DFT results

cadmium titanium oxide (CdTi2O5) (space group Cmcm) by r²SCAN -> energy of formation -2.8 eV per atom
calcium aluminum carbide (CaAl2C2) (space group P-3m1) by r2SCAN+rVV10 -> calculated band gap 1.1 eV
CsNaCa6Si2As2 (space group P2/m) by r²SCAN -> density 2.49 g/cm³, cohesive energy 3.21 eV/atom
CaCd2Si2I6F8 (space group P-3) by r²SCAN -> energy of formation -2.3 eV per atom
TiZnAl17As19 (space group P1) by r2SCAN+rVV10 -> shear modulus 39 GPa
Ga2ZrSe2S2 (space group R3m) by r²SCAN -> volume 25 Å³ per atom
lead-zinc melilite (Pb2ZnSi2O7) by r²SCAN (remark: without LO-TO splitting) -> top optical phonon 1047 cm⁻¹
Zr5PdSn3 (space group P63/mcm) by r²SCAN -> energy of formation -0.7 eV per atom
yttrium zinc cobalt sulfide (YZn8Co15S32) (space group R-3m) by r²SCAN -> shear modulus 56 GPa, Young's modulus 145 GPa
BaScON (space group P4/nmm) by r2SCAN+rVV10 -> density 5.32 g/cm³, energy above competing phases 82 meV/atom, cohesive energy 5.98 eV/atom
La5SiTe4 (space group I4/m) by r2SCAN+rVV10 -> density 6.17 g/cm³, energy above competing phases 9 meV/atom, cohesive energy 5.29 eV/atom, states at Fermi level 0.54 per eV per atom
CrO3 (space group Ama2) by an optimally tuned hybrid -> calculated band gap 3.8 eV [measured: optical gap 2.0 eV]
Sr2AlO3Cl (space group P4/nmm) by G0W0@r2SCAN -> calculated band gap by G0W0 6.46 eV
CsTbMgTe3 (space group Cmcm), (010) surface, against: Si by band alignment (HSE06, as a correction to r2SCAN+rVV10) (remark: 4f levels left out) -> barrier for electrons from silicon by HSE06 at the most stable face 3.24 eV, barrier for holes from silicon by HSE06 at the most stable face -2.03 eV, limiting barrier from silicon by HSE06 -2.03 eV
AlSiCN (space group Pmn21) by r²SCAN -> density 3.24 g/cm³, energy above competing phases 54 meV/atom, cohesive energy 6.08 eV/atom
calcium lead tin telluride (Ca3Pb2SnTe6) (space group C2/m), (001) slab by r2SCAN+rVV10 -> surface energy 0.5 J/m²
GeIr2O6 (space group Cmmm) by r²SCAN -> volume 10 Å³ per atom
CaHf2SiO7 (space group Cmcm), native oxygen interstitial by the study of a defect (r2SCAN, against HSE06's band edges) -> defect's formation energy in mid-gap, under the growth that favours it 2.73 eV, interstitial's formation energy in mid-gap, from its element 1.63 eV
Sc3Zr3Ni2 (space group Amm2) by r²SCAN -> shear modulus 32 GPa, Young's modulus 86 GPa
Ni-Sn compound NiSn (space group C2/m), (100) slab by r²SCAN (remark: on the first side of (100), next to Ni, at a higher saddle than the lowest, with the bond at 1.76 Å) -> transition-state energy for splitting H2S in r2SCAN -0.07 eV
cesium zinc scandium telluride (CsZnScTe3) (space group Cmcm), (130) slab by r²SCAN -> surface energy 0.2 J/m²
protactinium nickel phosphide (Pa2Ni9P) (space group P-6m2) by r²SCAN (remark: the magnetic order is undecided) -> net moment 0.1 μB per atom
YBi11W4Te4O42 (space group P1) by r2SCAN+U -> volume 13 Å³ per atom
Cs12(HF)(SH)6(SeH)4Te (space group Pm), (100) slab by r2SCAN+rVV10 -> surface energy 0.3 J/m²